Task: estimate the r2SCAN meta-GGA result for Ruddlesden-Popper barium orthostannate.
Answer: r2SCAN high-frequency relative permittivity 3.99

Task: estimate the r2SCAN meta-GGA result for orthorhombic Sn2SrO5 (space group Pbam).
Answer: r2SCAN high-frequency relative permittivity 3.72

Q: What does r2SCAN meta-GGA give for Mg4HgSe5 (space group R3m)?
A: The r2SCAN high-frequency relative permittivity is 5.21.

Q: What does r2SCAN meta-GGA give for triclinic WSn3O6 (space group P1)?
A: The r2SCAN high-frequency relative permittivity is 3.90.

Q: What does r2SCAN meta-GGA give for Cu2MgSiS4 (space group I-42m)?
A: The r2SCAN high-frequency relative permittivity is 6.08.

Q: What does r2SCAN meta-GGA give for orthorhombic InCuLa2Se5 (space group Pnma)?
A: The r2SCAN high-frequency relative permittivity is 9.96.

Task: estimate the r2SCAN meta-GGA result for monoclinic In2GeTe6 (space group C2/c).
Answer: r2SCAN high-frequency relative permittivity 11.03

Task: estimate the r2SCAN meta-GGA result for rhombohedral ScY3S6 (space group R-3).
Answer: r2SCAN high-frequency relative permittivity 5.77

Q: What does r2SCAN meta-GGA give for monoclinic Ga2Si2O7 (space group P2_1/c)?
A: The r2SCAN high-frequency relative permittivity is 3.03.

Q: What does r2SCAN meta-GGA give for NaY(SeO3)2 (space group R3)?
A: The r2SCAN high-frequency relative permittivity is 3.34.

Q: What does r2SCAN meta-GGA give for cubic CdSr3O4 (space group Pm-3m)?
A: The r2SCAN high-frequency relative permittivity is 4.41.

Q: What does r2SCAN meta-GGA give for tetragonal MgK2GeTe4 (space group I-42m)?
A: The r2SCAN high-frequency relative permittivity is 6.30.

Task: estimate the r2SCAN meta-GGA result for rhombohedral MgSb2Te4 (space group R-3m).
Answer: r2SCAN high-frequency relative permittivity 19.94

Q: What does r2SCAN meta-GGA give for cubic Ni3Hf3Sb4 (space group I-43d)?
A: The r2SCAN high-frequency relative permittivity is 28.10.

Task: estimate the r2SCAN meta-GGA result for rhombohedral CuNdO2 (space group R-3m).
Answer: r2SCAN high-frequency relative permittivity 4.64

Task: estimate the r2SCAN meta-GGA result for monoclinic HgCu3I3 (space group C2/m).
Answer: r2SCAN high-frequency relative permittivity 5.11